DFT results

[r2SCAN-D4//ωB97X-D3(BJ)] gaseous SiHMeCl2, name: dichloro(methyl)silane (remark: this method's mean absolute error is over its lab check's limit; the ion is at best metastable): adiabatic electron affinity = 0.22 eV
[PBEsol + Boltzmann transport] rhombohedral Rh₃Y₂Ge [R3̄m, rhombohedral] (remark: the same calculation in r2SCAN missed its lab check): phonon-limited resistivity at 373 K (along a) = 50.1 μΩ cm, phonon-limited resistivity at 373 K (along c) = 19.5 μΩ cm, phonon-limited resistivity at 373 K (averaged over directions) = 32.9 μΩ cm
[rev-vdW-DF2] bare RuO2(110): work function = 5.67 eV
[LDA] CaTiO₃ with the perovskite structure, (110) film clamped to the lattice of SrRuO3, space group Pna21, pseudocubic axes a ≤ b, single domain at 0 K and fixed strain (remark: the same calculation in r2SCAN+rVV10 missed its lab check; the cell is polar, so this may be a frozen ferroelectric's response; r2SCAN+rVV10 overestimates undoped CaTiO3's permittivity): lowest principal static permittivity = 71.4, middle principal static permittivity = 139, highest principal static permittivity = 148
[r2SCAN-D4//PBE0-D3(BJ)] gas-phase reaction TaCl3(OiPr)2 → TaCl3(OiPr) + OiPr (remark: not checked against measurements): bond dissociation enthalpy at 298 K = 403.1 kJ/mol
[ωB97X-D3(BJ)] pre-reaction complex of the gas-phase protolysis NbBr₅ + N₂H₄ → Nb(NH₂NH)Br₄ + HBr, S = 0: entropy at 298 K and 1 bar relative to the separated reactants = -150.2 J/(mol K), total Hirshfeld charge on the first reactant's atoms = -0.18 e
[rev-vdW-DF2] Pt_6 on single-layer WS₂, lowest total energy among the structures sampled, no cluster-surface reaction (remark: the same calculation in r2SCAN+rVV10 missed its lab check): binding energy per atom against isolated adatoms (positive if bound) = 1.24 eV, energy to detach one atom as an isolated adatom = 1.84 eV, energy per atom relative to the bulk metal = 1.87 eV, energy to split into adsorbed clusters of 4 and 2 atoms = 2.66 eV, energy to split into adsorbed clusters of 3 and 3 atoms = 2.91 eV
[HSE06-D3(BJ)//r2SCAN+rVV10] amorphous SiO2 with 4.1 Si-CH3 per nm², etch step (*O)3Si(CH3) + H2O(g) → (*O)3Si(OH) + CH4(g) (H2O replacing CH3), at the Si that starts bonded to O at 1.62, O at 1.64, O at 1.67 and C at 1.85 Å, whose 1.85 Å bond breaks, 1.45 nm² cell (remark: may include the release of crowding strain; one patch of a glass that a learned potential made; one site of one small amorphous model): computed gap of the thin slab with its surface states (after the step, with any gaseous product gone) = 6.92 eV, highest occupied level of the slab (after the step, with any gaseous product gone, relative to vacuum) = -7.92 eV, lowest unoccupied level of the slab (after the step, with any gaseous product gone, relative to vacuum) = -1.00 eV
[ωB97M-V//ωB97X-D3(BJ)] gas-phase TaI₅ + Al(CH₃)₃ ligand-exchange product complex before dissociation into Ta(CH₃)I₄ and Al(CH₃)₂I, S = 0 (remark: not checked against measurements): enthalpy at 298 K relative to the separated reactants = -110.2 kJ/mol
[PW6B95-D3(BJ)//ωB97X-D3(BJ)] gas-phase abstraction Ru(chd)(CO)3 + NH2 → Ru(cyclo[CH2CHCHCHCHCH])(CO)3 + NH3, chd: 1,3-cyclohexadiene (remark: the same calculation in ωB97M-V missed its lab check on transition metals' reaction enthalpies): reaction enthalpy at 298 K = -89.4 kJ/mol
[r²SCAN] Si₃Ge (P-4m2) containing 1.5×10²¹ Al atoms/cm³ in place of 4.17% of the Si atoms, ordered alloy, periodic array of neutral dopants, site beside 2 Si and 2 Ge, at the undoped r2SCAN lattice, site symmetry mm2 (remark: not checked against measurements; another form is close in energy, and other methods may prefer it): change from spin-orbit coupling in the Fermi level's depth in the band (undoped host with as many holes in rigid bands) = 0.037 eV
[r2SCAN+rVV10 with HSE06 band edges] h-BN [P63/mmc], Sb on B's site: lowest stable charge = -2 e
[r²SCAN] S at the Σ13 (510)[001] symmetric tilt grain boundary in bcc Mo, substituting for Mo 1.3 Å from the boundary plane, one solute atom per 0.76 nm² (remark: this method missed its lab check): segregation energy from a substitutional site in bulk Mo (negative if bound) = -2.42 eV
[ωB97M-V//r2SCAN+rVV10] hydroxylated α-Al2O3(0001), with 15.3 bridging OH per nm², reaction O-H* + O-MoF5* → (O)2MoF4* + HF (later ligand exchange; following O-H* + MoF6 → O-MoF5* + HF; the grafted Mo is bonded to one O of the surface), 1.37 nm² cell (remark: r2SCAN+rVV10 missed its lab check on barriers; a higher saddle may lie on the way; a lower path may exist): activation barrier = 1.58 eV, reverse barrier (from the adsorbed products) = 1.08 eV
[r2SCAN+rVV10] (2×2)-O/Ru(0001) (0.25 ML, hcp hollow), surface O atom (bonded to 3 Ru, and to Mo of the adsorbate; 0.1 Å above the adsorbate-free surface's top heavy atom) beside reacted MoOCl4 (split into Cl3MoO (on O and Ru) and Cl (on Ru)), 0.99 nm⁻² coverage (remark: other products may be lower): shortest bond length O-Ru = 2.02 Å, longest bond length O-Ru = 2.06 Å, bond length O-Mo (to the adsorbate) = 2.36 Å
[ωB97M-V//ωB97X-D3(BJ)] gaseous MoCp2F, name: bis(cyclopentadienyl)fluoromolybdenum (remark: spin-contaminated): Mo 4d share of the orbital emptied by vertical ionization = 68 %, C 2p share of the orbital emptied by vertical ionization = 22 %, F 2p share of the orbital emptied by vertical ionization = 8 %, root-mean-square radius of the orbital emptied by vertical ionization = 1.6 Å
[r2SCAN on r2SCAN+rVV10 geometries] bare W(110), Ru atom (in C8H10O2Ru; bonded to 6 C, and to W of the surface) of the adsorbed product of the step Ru(dmbd)(CO)3 → Ru(dmbd)(CO)2* + CO* (dmbd = 2,3-dimethylbutadiene), coverage 0.88 per nm² (remark: the product may have lower forms): Bader charge of Ru (ground state) = 0.43 e, Bader charge of Ru (with the core hole, counting its charge) = 0.07 e, adsorbate's gain of Bader electrons with the core hole (which overstates the charge transfer) = 0.98
[ωB97M-V//ωB97X-D3(BJ)] dissociation of VOF into VF and O in the gas phase (remark: not checked against measurements; unsure, as CCSD(T) disagrees): bond dissociation energy at 0 K = 6.28 eV
[r2SCAN-D4//ωB97X-D3(BJ)] gaseous MgCl(OMe), name: chloro(methoxo)magnesium (remark: not checked against measurements): vertical ionization energy = 9.50 eV, adiabatic ionization energy = 9.23 eV, vertical electron affinity = 0.30 eV, adiabatic electron affinity = 0.82 eV, anion vertical detachment energy = 1.67 eV
[optB88-vdW on rev-vdW-DF2 geometries] bare Cu(111) surface, ordered monolayer of the phosphonic acid C8H19O3P (R-PO(OH)2 → RPO3H* + ½ H2, R = octyl), coverage 4.55 molecules nm⁻², 1 per surface cell (remark: not checked against measurements): reaction energy per molecule (from the uncoated surface and the gas, negative if favourable) = -2.31 eV
[LDA] tetragonal (P42/nmc) Hf0.5Zr0.5O2 with Sc on 3.12% of the cation sites and Ta on 3.12% of the cation sites, stress-free, one quasi-random Hf15Zr15ScTaO64 cell (remark: not checked against measurements): mean optical permittivity = 5.43
[r2SCAN-D4/SMD//B3LYP-D4] OH⁻-mediated Ge–Ge scission of Ge(SiH₃)₂(OH)-GeH₃ (a cluster representing SiGe) in aqueous medium, associative attack at 1 molar etchant, with 3 more water molecules included explicitly (remark: this method missed its lab check; the change with temperature is unreliable; ωB97M-V's barriers for Ge and SiGe are far above those from measured etch rates): log10 of the Eyring rate per bond in s⁻¹ (80 °C, 1 mol/L of etchant) = -1.7
[PBE0-D3(BJ)//ωB97X-D3(BJ)] gas-phase dissociative electron attachment e⁻ + Si(SiMe3)Cl3 → Si(SiMe3)Cl2⁻ + Cl (remark: not checked against measurements): thermochemical threshold energy at 0 K = 2.49 eV
[transition-state theory on r2SCAN+rVV10] β-Si₃N₄(0001) substrate with reactive-site densities of 6.0 NH₂/nm² and 6.0 NH/nm², reaction N-Hf(C5H5)(NMe2)2* + N2H4 → N-Hf(C5H5)(NMe2)(NHNH2)* + HNMe2 (co-reactant's ligand exchange; following N-H* + HfCp(NMe2)3 → N-Hf(C5H5)(NMe2)2* + HNMe2; the grafted Hf is bonded to one NH of the surface), in-plane supercell area 1.50 nm² (remark: this method missed its lab check on barriers): log10 of the rate of crossing the barrier in s⁻¹ (from the gas at 1 Torr, per free site, 100 °C) = -2.9, log10 of the rate of crossing the barrier in s⁻¹ (from the gas at 1 Torr, per free site, 200 °C) = -1.9, log10 of the rate of crossing the barrier in s⁻¹ (from the gas at 1 Torr, per free site, 300 °C) = -1.2, log10 of the rate of crossing the barrier in s⁻¹ (from the gas at 1 Torr, per free site, 400 °C) = -0.7, log10 of the rate constant of crossing the barrier in s⁻¹ (from the adsorbed state, 100 °C) = 1.5, log10 of the rate constant of crossing the barrier in s⁻¹ (from the adsorbed state, 200 °C) = 3.7
[one-shot HSE06 on r2SCAN+rVV10 orbitals and geometries] t-Hf₀.₅Zr₀.₅O₂ (001) slab in vacuum (P42/nmc, 6 cation layers), hkl relative to a 3.6 Å × 3.6 Å × 5.2 Å cell, alternating Hf and Zr cation planes, each surface covered with 1 H₂O per 26 Å² cell (remark: not checked against measurements): energy of the crystal that it was cut from relative to the bulk monoclinic (P21/c) phase = 125.5 meV per cation
[r2SCAN-D4/SMD//B3LYP-D4] Hf-O bond breaking by H₂PO₄⁻(aq) in HfO₂ modeled as a Hf(OH)₃-OHf(OH)₃ cluster, pathway with the entering group first bound to the metal, at 1 M etchant with 3 more explicit waters (remark: this method missed its lab check; includes the metal's uptake of water; the metal may hold too few waters; forms with a further bridge, which can be much lower, were left out): Gibbs energy of the product complex relative to the separated reactants (25 °C) = -70.5 kJ/mol
[r2SCAN-D4//ωB97X-D3(BJ)] formation of rearranged FeH₂⁺ from FeH₂(CO) by electron impact in the gas phase (other products: CO + 2e⁻) (remark: not checked against measurements; a ground state's spin is unsure): thermochemical threshold energy at 0 K = 8.72 eV
[B3LYP-D4/C-PCM] first intermediate in the aqueous cleavage of the Ge-F bond of Ge(OH)3-F by water, 3 further explicit waters, in pure water, associative path; at this point: adduct: Ge-F distance (bond to the leaving group) = 1.853 Å
[LAK on r2SCAN geometries] amorphous InGaZnO₄ cooled from the melt at 3 K/ps, Ga atom (neighbours O at 1.87, 1.89, 1.93 and 2.01 Å; H at 1.71 Å; nearest metal Zn at 2.75 Å; 1.71 Å from the defect) at an O vacancy holding one H (charge +1; as H on metal; the missing O was bonded to 1 In, 1 Ga and 2 Zn; nearest metals Zn at 1.7 Å, Zn at 1.8 Å, Ga at 2.1 Å, In at 3.0 Å and Zn at 3.2 Å) (remark: such values missed their lab check; a learned potential made the glass; includes a lasting rearrangement of the glass): quadrupole coupling C_Q of ⁷¹Ga = 17.0 MHz, field-gradient asymmetry η = 0.29
[HSE06] zinc-blende SiGe, Bᵢ defect, an ordered alloy, charge 0, spin 1/2, about Cs symmetry, nucleus: Si with 4 Ge at 2.37 to 2.40 Å, 5.5 Å from the atom with the most spin, mean of 2 alike (remark: this charge is never the stable one): net spin on the atom (in its Voronoi cell) = 0.014 electrons, net s spin on the atom (in its PAW sphere) = 0.002 electrons, net p spin on the atom (in its PAW sphere) = 0.004 electrons
[r²SCAN] beta-Ga₂O₃ [C2/m, monoclinic], Cᵢ defect, lowest-energy configuration for each charge state (remark: not checked against measurements): lowest principal value of the elastic dipole (positive if it expands the crystal) (charge 0) = 9.2 eV, middle principal value of the elastic dipole (positive if it expands the crystal) (charge 0) = 13.3 eV, highest principal value of the elastic dipole (positive if it expands the crystal) (charge 0) = 23.6 eV
[PBEsol ΔSCF on r2SCAN+rVV10 geometries] hydrogen-terminated silicon (111) with one hydrogen atom on each outermost silicon atom, F atom (in HF, which has no bond to the surface; bonded to H; donating an H bond to F) of reacted XeF2 (split into Xe (with no bond to the surface), F (on Si) and HF (with H from the slab, with no bond to the surface)), 0.87 nm⁻² coverage (remark: not checked against measurements; other products may be lower): core-level F 1s binding-energy shift (relative to F bonded to Xe in gaseous XeF2) = -0.35 eV